Calculated properties

| formula | case | method | distance between Li and Br [Å] |
|---|---|---|---|
| gaseous LiBr⁺ | doublet, cation of: lithium bromide | ωB97X-D3(BJ) | 2.492 |